Calculated properties

- tetragonal Rb<sub>2</sub>AuCl (space group #123): BEEF-vdW conduction-band effective mass 0.41 m_0
- tetragonal RbLaF<sub>4</sub> (space group #123): PBEsol conduction-band effective mass 3.46 m_0
- tetragonal SrPbN<sub>2</sub> (space group #122): r²SCAN conduction-band effective mass 0.23 m_0
- K2N3I (space group P4/mbm): r²SCAN conduction-band effective mass 0.73 m_0
- HfNF (space group R-3m): HLE17 conduction-band effective mass 1.01 m_0
- tetragonal LiHg<sub>2</sub>GaTe<sub>4</sub> (space group #121): HSE06 conduction-band effective mass 0.10 m_0
- monoclinic Cd<sub>2</sub>Sn<sub>2</sub>AsP<sub>3</sub> (space group #5): LDA (remark: doubtful: the gap is so narrow that the bands may be inverted) conduction-band effective mass 0.03 m_0
- rhombohedral Pb<sub>3</sub>ZnS<sub>3</sub>Te (space group #160): r²SCAN conduction-band effective mass 0.46 m_0
- rhombohedral Sc<sub>2</sub>InAlN<sub>4</sub> (space group #166): HLE17 conduction-band effective mass 0.63 m_0
- SrCdSn2O6 (space group R3): TASK conduction-band effective mass 0.31 m_0
- orthorhombic In<sub>2</sub>AlAs<sub>3</sub> (space group #20): mTASK conduction-band effective mass 0.09 m_0
- hexagonal RbScPH (space group #186): r²SCAN conduction-band effective mass 1.61 m_0
- rhombohedral HgGaAsS (space group #160): HSE06 conduction-band effective mass 0.07 m_0
- monoclinic SrMgTi<sub>2</sub>SnO<sub>8</sub> (space group #8): r²SCAN (remark: doubtful) conduction-band effective mass 2.23 m_0
- tetragonal K<sub>2</sub>TaSCl<sub>5</sub> (space group #107): rev-vdW-DF2 (remark: doubtful) conduction-band effective mass 1.27 m_0
- RbLi2F3 (space group I4/mmm): r2SCAN+D3(BJ) conduction-band effective mass 0.57 m_0
- trigonal HfSn<sub>2</sub>S<sub>3</sub>Se<sub>3</sub> (space group #156): rVV10 conduction-band effective mass 0.44 m_0
- Au3 Bi2 Cs1 K1 Na1 (space group #160): PBEsol conduction-band effective mass 0.06 m_0
- orthorhombic Ba<sub>4</sub>BiCl<sub>5</sub> (space group #71): LDA conduction-band effective mass 0.37 m_0
- rhombohedral CdY<sub>2</sub>SiO<sub>6</sub> (space group #148): r²SCAN conduction-band effective mass 0.48 m_0
- monoclinic InGaBr<sub>6</sub> (space group #5): r2SCAN+D3(BJ) (remark: doubtful) conduction-band effective mass 1.11 m_0
- trigonal Pb<sub>5</sub>HgS<sub>6</sub> (space group #164): PBEsol conduction-band effective mass 0.16 m_0
- orthorhombic MgZnSiO<sub>4</sub> (space group #74): AK13 conduction-band effective mass 0.40 m_0
- CaAg2S2 (space group P-3m1): TASK conduction-band effective mass 0.26 m_0
- LuGaAl2O6 (space group R3m): AM05 conduction-band effective mass 0.37 m_0
- rhombohedral Pb<sub>2</sub>Cd<sub>3</sub>S<sub>3</sub>Te<sub>2</sub> (space group #160): TASK conduction-band effective mass 0.40 m_0
- tetragonal BeIn<sub>2</sub>SiN<sub>4</sub> (space group #121): r²SCAN conduction-band effective mass 0.22 m_0
- monoclinic BaSrTa<sub>4</sub>O<sub>12</sub> (space group #10): SOGGA conduction-band effective mass 1.21 m_0
- tetragonal Mg<sub>4</sub>S<sub>2</sub>SeTe (space group #99): PBEsol conduction-band effective mass 0.31 m_0
- Cs3AuBr2 (space group I4/mmm): PBEsol conduction-band effective mass 0.47 m_0
- Cd5STeSe3 (space group #1): r²SCAN conduction-band effective mass 0.10 m_0
- rhombohedral InAl<sub>4</sub>P<sub>5</sub> (space group #160): r²SCAN conduction-band effective mass 0.34 m_0